{"compound": "SrCaAu2Sn2", "space_group": "P-3m1", "system": "(11-20) surface, 9.6 Å film", "method": "HSE12s", "work function φ [eV]": 3.90}
{"compound": "Hf4CuZn", "space_group": "P4/mmm", "system": "(110) surface, 4.5 Å film", "method": "vdW-DF", "work function φ [eV]": 3.62}
{"compound": "TiAu₂ (101)", "space_group": "I4/mmm", "system": "d_slab = 15.8 Å", "method": "r2SCAN+D3(BJ)-ATM", "work function φ [eV]": 4.89}
{"compound": "SnGeSSe (100)", "space_group": "Pmmn", "system": "d_slab = 6.0 Å", "method": "DFT (LDA)", "remark": "doubtful", "work function φ [eV]": 4.37}
{"compound": "Rh₈Cu (110)", "space_group": "I4/mmm", "system": "d_slab = 16.9 Å", "method": "BEEF-vdW", "work function φ [eV]": 5.33}
{"compound": "MnFe₂PtNi₂ (110)", "space_group": "P4mm", "system": "d_slab = 7.4 Å", "method": "DFT (r2SCAN)", "remark": "not the ground state", "work function φ [eV]": 4.64}
{"compound": "SrRuIrSi₂ (100)", "space_group": "I4̄m2", "system": "d_slab = 10.4 Å", "method": "DFT (LDA)", "work function φ [eV]": 4.21}
{"compound": "SrCa₂Au₃ (110)", "space_group": "P4/mmm", "system": "d_slab = 7.7 Å", "method": "HISS", "work function φ [eV]": 2.73}
{"compound": "HfPdNiAl (112̄0)", "space_group": "P6̄m2", "system": "d_slab = 10.4 Å", "method": "DFT (LDA)", "work function φ [eV]": 4.64}
{"compound": "MgRuO4", "system": "(001) film, about 10 Å thick (on the ordered crystal's own axes)", "method": "DFT (r2SCAN)", "work function φ [eV]": 5.94}
{"compound": "La2AlSi", "space_group": "P21/m", "system": "(010) surface, 12.2 Å film", "method": "DFT (PBEsol)", "work function φ [eV]": 2.98}
{"compound": "RuNi₂Cu₂ (112̄0)", "space_group": "R3̄m", "system": "d_slab = 6.4 Å", "method": "PBEsol+SOC", "work function φ [eV]": 4.64}